Computed values

* Mg7Zn4SnO12 [P3m1]: r2SCANh computed band gap with spin-orbit coupling 1.73 eV, density 5.12 g/cm³, energy above competing phases 195 meV/atom
* Zr2V3Ru intermetallic [#194], (21-30) facet: DFT-r2SCAN work function 3.72 eV
* VWSe4 (vanadium tungsten selenide) [#187]: DFT-r2SCAN density 7.03 g/cm³, energy above competing phases 5 meV/atom, cohesive energy 4.52 eV/atom
* Cu12NbO4(PO4)3 [#156]: DFT-r2SCAN electronic permittivity by r2SCAN 5.16